Computed values

Within mTASK, C6H2B2Cl2O4 (space group P-1) (at 2 GPa) (remark: doubtful) is found to have a reciprocal of the direction-averaged inverse hole effective mass of 1.786 m₀.
Within HSE06+D3, C2H7N3Se2 (space group P-1) (remark: doubtful: two programs disagree under rVV10) is found to have a reciprocal of the direction-averaged inverse hole effective mass of 2.795 m₀.
Cu3K2P2Rb (space group R-3m) was studied in DFT-r2SCAN, where its reciprocal of the direction-averaged inverse hole effective mass equals 0.839 m₀, its G_VRH equals 14.99 GPa, its Young's modulus E in the Hill approximation equals 38.45 GPa, its elastic constant C11 equals 48.04 GPa and its elastic constant C12 equals 14.20 GPa.
BeGa2N4Si (space group I-42m) was studied in DFT-r2SCAN, where its reciprocal of the direction-averaged inverse hole effective mass equals 0.560 m₀, its G_VRH equals 139.1 GPa, its Young's modulus E in the Hill approximation equals 342.7 GPa, its elastic constant C11 equals 326.2 GPa and its elastic constant C12 equals 145.6 GPa.
alpha-O (-4.5% biaxial strain in the (100) plane) was studied in HSE06+D3(BJ), where its reciprocal of the direction-averaged inverse hole effective mass equals 4.331 m₀ and its highest spin moment of any atom equals 0.834 Bohr magnetons.
Bi2GeO5 (space group Cmc21) was studied in DFT-r2SCAN, where its reciprocal of the direction-averaged inverse hole effective mass equals 1.512 m₀.
Within DFT-HSE06, BTe (space group Fmm2) (+1.12% shear strain between [010] and [100]) (remark: doubtful) is found to have a reciprocal of the direction-averaged inverse hole effective mass of 0.280 m₀.
CTe2 (space group P42/mnm) was studied in r2SCAN+D3(BJ), where its reciprocal of the direction-averaged inverse hole effective mass equals 0.522 m₀.
Within AM05, LuO6SbZn2 (space group C2/m) is found to have a reciprocal of the direction-averaged inverse hole effective mass of 1.085 m₀.
Within DFT-PBEsol, AlLu2O6Sc (space group C2/m) (+3% uniaxial strain along [010], other dimensions held) is found to have a reciprocal of the direction-averaged inverse hole effective mass of 1.303 m₀, a strain energy per atom of 9.217 meV per atom and a uniaxial tensile stress (negative in compression) of 8.732 GPa.
Within HLE17, thortveitite (O7Sc2Si2) (at 7.5 GPa) (remark: doubtful) is found to have a reciprocal of the direction-averaged inverse hole effective mass of 3.495 m₀.
HfSi3O8 (space group C2/m) was studied in revTPSS, where its reciprocal of the direction-averaged inverse hole effective mass equals 1.487 m₀.
KLaSeTe (space group R3m) was studied in DFT-PBEsol, where its reciprocal of the direction-averaged inverse hole effective mass equals 0.554 m₀.
Within DFT-r2SCAN, ZnC2N2S2 (space group C2/c) is found to have a reciprocal of the direction-averaged inverse hole effective mass of 1.303 m₀.
chalcopyrite AlCuS2 (space group I-42d) was studied in DFT-PBEsol, where its reciprocal of the direction-averaged inverse hole effective mass equals 0.647 m₀. Measurements on it find a hole mass of 1.1 m_e (single crystal, heavy holes, topmost valence band V1, from exciton translation mass 1.0-1.3, exciton reflectivity analysis).
Within PBEsol+D3(BJ), Be3HgS4 (space group P-43m) is found to have a reciprocal of the direction-averaged inverse hole effective mass of 0.561 m₀, a G_VRH of 38.73 GPa, a Young's modulus E in the Hill approximation of 101.7 GPa, an elastic constant C11 of 129.7 GPa and an elastic constant C12 of 71.00 GPa.
Within DFT-PBEsol, AlNaSe4Ti (space group I-4) (remark: doubtful) is found to have a reciprocal of the direction-averaged inverse hole effective mass of 1.471 m₀.
CO2-III (space group Cmce) (at 1 GPa) was studied in EV93, where its reciprocal of the direction-averaged inverse hole effective mass equals 2.960 m₀.
Within DFT (LDA), C5H5NO3 (space group P-1) (remark: doubtful) is found to have a reciprocal of the direction-averaged inverse hole effective mass of 5.023 m₀.
Within DFT-r2SCAN, PdSeSi (space group Pca21) (remark: doubtful: the gap is so narrow that the bands may be inverted) is found to have a reciprocal of the direction-averaged inverse hole effective mass of 0.326 m₀.
HgO (space group P3221) (+1.5% biaxial strain in the (10-10) plane) was studied in r2SCAN-L (remark: doubtful), where its reciprocal of the direction-averaged inverse hole effective mass equals 2.098 m₀.
Within DFT-r2SCAN, Al4As4InSb (space group R3m) (+1% biaxial strain in the (0001) plane, other dimensions held) is found to have a reciprocal of the direction-averaged inverse hole effective mass of 0.257 m₀, a strain energy per atom of 2.497 meV per atom and an average of the two in-plane principal stresses (tension taken as positive) of 1.570 GPa.
HfO6SnZr (space group P3m1) was studied in r2SCAN+rVV10, where its reciprocal of the direction-averaged inverse hole effective mass equals 0.957 m₀.
Within DFT-r2SCAN, O5SbSrV (space group P-1) is found to have a reciprocal of the direction-averaged inverse hole effective mass of 1.473 m₀.
post-perovskite Al2O3 (at 6 GPa) was studied in DFT-PBEsol, where its reciprocal of the direction-averaged inverse hole effective mass equals 1.049 m₀.
Within PBEsol+D3(BJ), C4H8N2O2Se (space group P-1) (remark: doubtful: the cell may not be fully relaxed) is found to have a reciprocal of the direction-averaged inverse hole effective mass of 4.059 m₀.
β-SnSe (space group Cmcm) (+3% biaxial strain in the (001) plane) was studied in DFT-r2SCAN (remark: doubtful: the gap is so narrow that the bands may be inverted), where its reciprocal of the direction-averaged inverse hole effective mass equals 0.115 m₀. Measurements on unstrained SnSe (orthorhombic, Pnma) find a hole mass of 0.15 m_e (density-of-states).
Within GLLB-SC, hexagonal CdTe (+1.5% shear strain between [0001] and [11-20]) is found to have a reciprocal of the direction-averaged inverse hole effective mass of 0.235 m₀. In experiments on unstrained CdTe (F-43m), the hole mass is 0.72 m_e.
hexagonal BN (-1.5% biaxial strain in the (0001) plane) was studied in DFT (LDA) (remark: doubtful), where its reciprocal of the direction-averaged inverse hole effective mass equals 0.885 m₀.
ClPTe (space group P3m1) was studied in GLLB-SC, where its reciprocal of the direction-averaged inverse hole effective mass equals 0.981 m₀.
Within HSE06+D3(BJ), C18H8B2N4O4 (space group P-1) (remark: doubtful) is found to have a reciprocal of the direction-averaged inverse hole effective mass of 1.294 m₀.
Within MS2, Pb2MgZnS4 (space group Pm) is found to have a reciprocal of the direction-averaged inverse hole effective mass of 0.947 m₀.